Simulation summary

formula  space group  system  method  remark  lowest of the three principal elastic dipole components, charge -1, Fermi level pinned to the VBM (positive = lattice dilation) [eV]  middle of the three eigenvalues of the elastic dipole P, charge state q = -1, Fermi level pinned at the VBM, P > 0 for expansion [eV]  largest elastic dipole eigenvalue at charge -1, Fermi energy at the valence-band maximum (positive if the lattice expands) [eV]
α-Al2O3  R-3c  Zn on Al's site next to a vacancy of O, in its lowest form at each charge  r2SCAN  not checked against measurements  -0.3  3.8  9.8
monoclinic HfO$_{2}$  -  substitutional lanthanum impurity at the hafnium site complexed with the oxygen vacancy, energetically preferred configuration in each charge state  r2SCAN  not checked against measurements  5.1  14.2  21.1